Computed values

Q: What does HSE06 give for HgCrBr3 (space group R-3)?
A: The calculated VBM–CBM gap is 0.80 eV.

Q: What does r2SCAN give for AlMgB₄ (space group P6/mmm)?
A: The calculated VBM–CBM gap is 0.00 eV.
Experimentally, AlMgB4 (phase not stated) has a band gap of 0 eV (a metal, no gap).

Q: What does HSE06 give for CeLi₃Sb₂ (space group P-3m1)?
A: The calculated VBM–CBM gap is 0.50 eV.

Q: What does HSE06 give for 9R-RuBaO₃ (space group R-3m)?
A: The calculated VBM–CBM gap is 1.41 eV.

Q: What does r2SCAN give for Al₂GaAg (space group P4/mmm)?
A: The calculated VBM–CBM gap is 0.00 eV.

Q: What does HSE06 give for MnP4O12 (space group Pbcn)?
A: The calculated VBM–CBM gap is 3.10 eV.

Task: estimate the HSE06 result for KVF6 (space group R-3).
Answer: calculated VBM–CBM gap 5.01 eV

Task: estimate the r2SCAN result for RuNi₈S₈ (space group Fm-3m).
Answer: calculated VBM–CBM gap 0.00 eV